Calculated properties

Compound	Case	Theory	Remark	Stable charge state at the VBM of amorphous HfO₂ [e]	q at EF = E_CBM of amorphous HfO₂ [e]
O vacancy in the vicinity of the a-SiO₂/a-HfO₂ interface	site in the amorphous HfO₂ film, 0.3 Å off interface 1, bonds to 1 hafnium and 1 silicon	r2SCAN meta-GGA	one site in one model; shallow levels aren't counted; a lower structure may be missing	2	0.00